DFT results

oxygen-vacancy–hydrogen complex near the interface of an amorphous Al<sub>2</sub>O<sub>3</sub> film on amorphous SiO<sub>2</sub>, depth in a-Al<sub>2</sub>O<sub>3</sub> = 2.6 Å, relative to interface 1 by hybrid DFT (HSE06) (remark: one site in one model; the passivant doesn't stay bonded at the defect; this method missed its lab check) -> isotropic part of the 27Al hyperfine tensor at the atom with the largest spin, charge state +2 1020.7 MHz